DFT results

compound	case	theory	remark	ΔE relative to wurtzite [meV per formula unit]
layered hexagonal (held flat) ZnO with Li on 4.17% of the cation sites and Y on 4.17% of the cation sites	stress-free, one quasi-random Zn44Li2Y2O48 cell	r²SCAN+rVV10	not checked against measurements	86.8